Calculations on Ca5Bi2O2 in P4/mmm with DFT-PBEsol yield a bulk modulus of 55 GPa. Calculations on AlBaO₃ in No. 221 with DFT-r2SCAN yield a bulk modulus of 155 GPa.